First-principles data

Rb2SiSeS2 (C2/m) was studied in DFT-HSE06, where its calculated bandgap equals 3.62 eV.